First-principles data

r2SCAN + one-dimensional multiphonon theory with HSE06 coupling gives molybdenum in an interstitial position (Mo_i) in sapphire (Al2O3) (N↑ − N↓ equivalent to 2 μB at q = +2 and 1 μB at q = +1) (remark: from an extrapolated curve; other routes probably dominate; such values missed their lab check badly, and real capture can be far faster) a direct multiphonon capture cross-section at 300 K (electron capture at charge +2) of 3.3e-19 cm².

CCSD(T)//ωB97X-D3(BJ) predicts that the gas-phase dissociation (SiCl3)2O → SiCl3OSiCl2 + Cl (parent molecule: hexachlorodisiloxane) (remark: not checked against measurements) has a bond dissociation energy at 0 K of 4.82 eV.

harmonic transition-state theory on optB88-vdW//rev-vdW-DF2 predicts that the reaction Al(CH3CH(CH2)CH3)3* → Al(CH3CH(CH2)CH3)2* + CH3CH(CH2)CH3* on Al-terminated θ-CuAl2(001) precovered with 7.1 Cl per nm² (lateral cell area: 1.83 nm²) (remark: the same calculation in rev-vdW-DF2 missed its lab check on clean surfaces' barriers; the surface itself rearranges; it may split as it lands; the layer rearranges into a higher form than its reference, and a lower one may exist; may be too fast, as any rise to the separated fragments isn't counted) has a log10 of the forward rate constant in s⁻¹ (200 °C) of -1.0, a log10 of the forward rate constant in s⁻¹ (300 °C) of 1.1 and a log10 of the forward rate constant in s⁻¹ (400 °C) of 2.6.

rev-vdW-DF2 predicts that C2H5 adsorbed on F-precovered Mo(110) with 10.7 F atoms per nm² (lateral cell area: 1.12 nm²) (remark: this method missed its lab check on clean surfaces; the layer rearranges into a higher form than its reference, and a lower one may exist; the layer has a lower arrangement that the search missed) has a formation energy (against CH4(g) and H2(g)) of 0.81 eV and a change in adsorption energy from the clean surface (positive if weaker) of 0.41 eV.

hybrid DFT (HSE06) gives Ga on Si's site next to S on O's site in α-quartz SiO2 in P3221 (charge 0, spin 1/2, about C1 symmetry, nucleus: O with 2 Si at 1.59 to 1.62 Å, 3.02 Å from the atom with the most spin) a net p spin on the atom (in its PAW sphere) of 0.022 electrons.

r2SCAN on HSE06 geometries predicts that the copper–magnesium complex (CuZn–MgZn) in zinc oxide ZnO (charge +1, spin 1, about C1 symmetry, nucleus: O with 1 Cu at 1.89 Å and 3 Zn at 2.03 to 2.04 Å, 1.89 Å from the atom with the most spin) has a quadrupole coupling eQVzz/h of ¹⁷O of -4.05 MHz and a net spin on the atom (in its Voronoi cell) of 0.233 electrons.

PBEsol ΔSCF on r2SCAN+rVV10 geometries gives a C atom (in C9H16HfN2; bonded to H, 2 C and Hf; one of 5 alike) of the adsorbed product of the step O-Hf(C5H5)(NMe2)2* + O → O-Hf(C5H5)(NMe2)(NMeCH2)* + OH (earlier: HfCp(NMe2)3 binds at O-H and loses NMe2 as HNMe2) on hydroxylated monoclinic HfO2(-111) surface (2.3 terminal OH/nm², 2.3 bridging OH/nm²) (adsorbed at a surface density of 0.76 × 10¹⁴ per cm²) (remark: not checked against measurements; the product may have lower forms) a core-level C 1s binding-energy shift (relative to C bonded to H, 2 C and Hf in gaseous HfCp(NMe2)3) of -0.34 eV.

DFT (r2SCAN) predicts that an O atom (bonded to 1 In, 1 Ga and 2 Zn; 2.84 Å from the defect) at interstitial H (charge -1; as H on metal; nearest metals Zn at 1.7 Å, Zn at 1.7 Å, Ga at 2.9 Å, Zn at 3.1 Å and Ga at 3.4 Å) in In-Ga-Zn oxide (amorphous, 1:3:6 metal atomic ratio) (remark: such values missed their lab check; a learned potential made the glass; usually not the lowest form at this charge) has a quadrupole coupling C_Q of ¹⁷O of -2.68 MHz and a field-gradient asymmetry η of 0.87.

PBEsol ΔSCF on r2SCAN geometries gives the aluminum–carbon complex (AlB–CN) in h-BN in P63/mmc, hexagonal (at the measured lattice, charge +1, atom: B with 2 N at 1.42 to 1.45 Å and 1 C at 1.50 Å, 1.5 Å from the defect) (remark: such values missed their lab check, which had only other elements; less sure, as charge may have moved towards the hole) a core-level B 1s binding-energy shift (relative to the perfect crystal) of 0.07 eV.

harmonic transition-state theory on rev-vdW-DF2 gives the reaction HfCpCl3* → Hf(cyclo[CCHCHCHCH])Cl3* + H* on Si-terminated HfSi(210) (axes b < c < a) (remark: this method missed its lab check on barriers; an adsorbate's ring lies on the surface, and has nearly left its metal; the barrier may be too low, as DFT didn't follow the whole path) a log10 of the backward rate constant in s⁻¹ (300 °C, per site at unit coverages) of 5.5.

ωB97X-D3(BJ) predicts that the gas-phase abstraction CoH(PF3)4 + OH → Co(PF3)4 + H2O has a Co-H distance (reacting bond in the first reactant) of 1.48 Å, a Co-H Mayer bond order (reacting bond in the first reactant) of 0.64 and a Hirshfeld charge on the Co in the first reactant of -0.29 e.

DFT (r2SCAN) predicts that an O atom (bonded to 2 In and 1 Ga; 3.19 Å from the defect) at interstitial H (charge +1; as a hydroxyl; nearest metals In at 2.8 Å, Zn at 2.8 Å, In at 2.9 Å, Ga at 3.4 Å and In at 3.7 Å) in In-Ga-Zn oxide (amorphous, 10:1:1 metal atomic ratio) (remark: such values missed their lab check; a learned potential made the glass; includes a lasting rearrangement of the glass) has a quadrupole coupling C_Q of ¹⁷O of 4.70 MHz and a field-gradient asymmetry η of 0.62.

DFT (r2SCAN) predicts that I-doped wurtzite CdS (P6₃mc) with I on 1.39% of the S sites (2.8×10²⁰ cm⁻³) (ordered doping with neutral centers, lattice parameters constrained to undoped r2SCAN+rVV10 values, excluding spin-orbit coupling) (remark: the same calculation in HSE06 missed its lab check) has a Fermi level above the valence band edge of 2.334 eV, a rise of the absorption edge of 0.766 eV, an optical effective mass of the electrons of 0.305 m_e and a unscreened plasma energy of 1.12 eV.

PBEsol ΔSCF on r2SCAN+rVV10 geometries gives a Cl atom (in Cl3Ta; bonded to Ta; accepting an H bond from N; Cl-Ta 2.51 Å) of the adsorbed product of the step N-TaCl4* + H → N-TaCl3* + HCl (earlier: TaCl5 binds at N-H and loses Cl as HCl) on θ-TaN(0001), with a full layer of NH in the places of the next N (coverage 1.12 per nm²) (remark: its lab check passed, but had no case like this; an idealized termination; the program warned about the relaxation's electronic state; the slab is probably too thin, so it may be 0.4 eV off; the product may have lower forms) a core-level Cl 2p3/2 binding energy (from the Fermi level, calibrated to one measured line) of 197.55 eV.

rev-vdW-DF2 predicts that the band of the bend of CH bonded to two C, Pt and Ru (the 6th highest in wavenumber of 8 such; one mode per cell) at the reacting site after the step Pt(MeCp)Me3 → C9H15Pt* + H* (Pt(MeCp)Me3 dissociates at a C-H bond of the ring's methyl) on clean Ru(0001) (A_cell = 1.0 nm²) (remark: not checked against measurements; the product may have lower forms) has an infrared intensity (per cell, field normal to the surface) of 0.0 km/mol.

HSE06 on r2SCAN geometries predicts that an In atom (bonded to 5 O; 2.97 Å from the defect) at interstitial H (charge +1; as a hydroxyl; nearest metals In at 2.6 Å, Zn at 2.7 Å, In at 2.8 Å, Zn at 2.9 Å and In at 3.0 Å) in In-Ga-Zn oxide (amorphous, 1:2:1 metal atomic ratio) (remark: such values missed their lab check, which had only other elements; a learned potential made the glass; the sign means little, as η is near 1) has a quadrupole coupling C_Q of ¹¹⁵In of -275 MHz.

harmonic transition-state theory on optB88-vdW//rev-vdW-DF2 gives the reaction CH3CH2C* → CH3CHC* + H* on Al-terminated D023-ZrAl3(110) (remark: the same calculation in rev-vdW-DF2 missed its lab check on barriers) a log10 of the forward rate constant in s⁻¹ (200 °C) of 7.8, a log10 of the forward rate constant in s⁻¹ (300 °C) of 8.6, a log10 of the forward rate constant in s⁻¹ (400 °C) of 9.2 and a log10 of the backward rate constant in s⁻¹ (300 °C, per site at unit coverages) of 8.5.

RPBE on rescaled r2SCAN geometries predicts that phosphorus trapped by the aluminum vacancy in TiAl3 intermetallic in I4/mmm, tetragonal (lowest-energy Al site, P coordinated by 4 Ti and 8 Al) (remark: not checked against measurements) has a binding energy of interstitial P to the vacancy (positive if they attract, without zero-point energy) of 4.18 eV and a binding energy of interstitial P to the vacancy (positive if they attract, with zero-point energy from r2SCAN) of 4.19 eV.

r2SCAN molecular dynamics gives a recoiling Te atom in Sb2Te3 (tetradymite structure, bonded to 6 Sb, 140-atom cell at 0 K, at r2SCAN+rVV10's lattice, kicked about 3° off [11-20], 45° from pointing at a bonded neighbour, on a line that passes 0.2 Å from the Te atom 4.3 Å ahead) a greatest kinetic energy of any other atom (after a recoil of 22.6 eV) of 12.2 eV and a greatest kinetic energy of any other atom (after a recoil of 24.8 eV) of 14.2 eV.

r2SCAN+rVV10 gives the reaction O-H* + TiCl4 → O-TiCl3* + HCl (first ligand exchange) on hydroxylated bixbyite Y2O3(111) with 3.1 bridging OH/nm² (lateral cell area of 1.94 nm²) a H-Cl distance at the transition state (a bond that the reaction forms) of 1.42 Å, a Ti-O distance at the transition state (a bond that the reaction forms) of 1.75 Å, a O-H distance at the transition state (a bond that the reaction breaks) of 1.43 Å, a Ti-Cl distance at the transition state (a bond that the reaction breaks) of 2.84 Å and a lower bound on the transition state's imaginary frequency of 257 cm-1.

HSE06-D3(BJ)//r2SCAN+rVV10 with a ωB97M-V cluster correction predicts that the etch step (*Si)Ge(OH)3 + H2O(g) + H2O(g) → *SiH + Ge(OH)4(g) + H2O(g) (H2O breaking the last Ge-Si back bond, with a second H2O as the proton's relay; once the site has reacted with 2 H2O) on Si0.5Ge0.5(100)-(2×1), with one H on each dimer atom (at the Ge that starts bonded to O at 1.78, O at 1.79, O at 1.80 and Si at 2.39 Å, whose 2.39 Å bond breaks, 1.22 nm² cell) (remark: r2SCAN+rVV10 missed its lab check on barriers; a lower path may exist; may include the relief of strain in an etched pit; one random arrangement of the alloy) has a reverse barrier (from the adsorbed products) of 1.88 eV.

harmonic transition-state theory on RPBE//rev-vdW-DF2 gives the reaction Al(iPr-amd)(C2H5)* → Al(C2H5)* + iPr-amd* on Al/Cu-terminated η2-CuAl(001) (axes b < c < a) (iPr-amd: N,N'-diisopropylacetamidinate) (remark: a much lower path may exist) a log10 of the forward rate constant in s⁻¹ (200 °C) of 4.8, a log10 of the forward rate constant in s⁻¹ (300 °C) of 6.6, a log10 of the forward rate constant in s⁻¹ (400 °C) of 7.8 and a log10 of the backward rate constant in s⁻¹ (300 °C, per site at unit coverages) of 1.3.

HISS predicts that a W vacancy near the interface of amorphous HfO2 on monolayer WSe2 (3.2 Å into the monolayer WSe2 from interface 2, at a site bonded to 6 Se, Fermi level at the VBM of monolayer WSe2, against bcc W) (remark: one site in one model; a hybrid's energy for a metal is a doubtful reference; not checked against measurements) has a formation energy (charge +1) of 5.93 eV and a formation energy (charge 0) of 5.84 eV.

r2SCAN ΔSCF predicts that the O atom (of those within 4 Å) whose 1s level changes most at an O vacancy (charge +2) in a-InGaZnO4 model prepared by cooling at 270 K/ps (remark: not checked against measurements; a learned potential made the glass; some sites aren't minima in HSE06; some sites include a lasting rearrangement of the glass) has a scatter (1σ) of the core-level O 1s binding-energy shift (over 34 sites) of 0.56 eV.